Calculated properties

optB88-vdW//r²SCAN+rVV10 predicts that the reaction Rh(acac)3 → Rh(acac)2* + acac* (Rh(acac)3 = tris(acetylacetonato)rhodium) on clean (100) surface of TiN (cell footprint 1.78 nm²) (remark: r2SCAN+rVV10 missed its lab check on barriers; a higher saddle may lie on the way) has a transition-state energy (relative to the separated reactants) of -3.56 eV.

r²SCAN+rVV10 gives tricarbonyl(trimethylenemethane)ruthenium adsorbed on a full inhibitor layer of aniline (bound by aniline → C6H6N* + ½ H2; 2.7 per nm²) on bare W(110) (1.48 nm² cell) a shortest distance from the molecule's H to an inhibitor's H of 2.13 Å, a height of the precursor's Ru above the undisturbed layer's top heavy atom of 1.4 Å and a net Bader charge of the adsorbed molecule of -0.03 e.

transition-state theory on r²SCAN+rVV10 gives tricarbonyl(trimethylenemethane)ruthenium adsorbed on a full inhibitor layer of butanethiol (bound by BuSH + F* → C4H9S* + HF; 4.2 per nm²), less one molecule per cell, on a-HfO$_2$ surface covered with fluorine at 6.7 atoms/nm² (1.19 nm² surface unit cell, gas-phase pressure of 10 Pa) (remark: not checked against measurements; one patch of a glass that a learned potential made; the slab has a lower form; with estimated vibrations) a log10 of the equilibrium fractional coverage by the intact molecule, ignoring reactions (250 °C) of -7.0.

transition-state theory on ωB97M-V//r²SCAN+rVV10 predicts that the reaction O-[C5H10F3Si]* + MoO2Cl2 → O-MoOCl2(O[C5H10F3Si])* at a full inhibitor layer of (dimethylamino)dimethyl(3,3,3-trifluoropropyl)silane (bound by SiMe2(C2H4CF3)(NMe2) + H* → SiC5H10F3* + C2H7N; 2.1 per nm²) on amorphous SiO2 with 4.1 OH per nm² (1.45 nm² cell, gas at 10 Pa) (remark: not checked against measurements; an unconfirmed saddle; one patch of a glass that a learned potential made; the product can fall back, so it assumes a further step that takes 1 s; the slab has a lower form; with estimated vibrations) has a log10 of the net rate per site in s⁻¹, ignoring competing reactions (250 °C) of -14.4, a log10 of the net rate per site in s⁻¹, ignoring competing reactions (400 °C) of -12.4 and a log10 of the net rate per site in s⁻¹, ignoring competing reactions (550 °C) of -12.7.

transition-state theory on r²SCAN+rVV10 predicts that the reaction MoO2(acac)2 → MoO2(acac)* + acac* (MoO2(acac)2 = bis(acetylacetonato)dioxomolybdenum) on Ru (0001), bare (1.57 nm² surface unit cell, gas-phase pressure of 10 Pa) (remark: this method missed its lab check on sticking probabilities; a bond of the adsorbed molecule is much longer than in the gas; a higher saddle may lie on the way; an unconfirmed saddle; with estimated vibrations) has a log10 of the net rate per site in s⁻¹, ignoring competing reactions (150 °C) of 4.2, a log10 of the net rate per site in s⁻¹, ignoring competing reactions (250 °C) of 4.1, a log10 of the net rate per site in s⁻¹, ignoring competing reactions (350 °C) of 4.0 and a log10 of the net rate per site in s⁻¹, ignoring competing reactions (450 °C) of 3.9.

transition-state theory on r²SCAN+rVV10 gives Co(CO)3(NO) adsorbed on a full inhibitor layer of aniline (bound by aniline → C6H6N* + ½ H2; 5.4 per nm²), less one molecule per cell, on Cu (111), bare (1.48 nm² surface unit cell, gas-phase pressure of 10 Pa) (remark: not checked against measurements; with estimated vibrations) a log10 of the equilibrium fractional coverage by the intact molecule, ignoring reactions (250 °C) of -11.1.